First-principles data

## Ba2SrCr6O15 in C2, No. 5
r2SCAN results
net magnetization: 0.50 μB per atom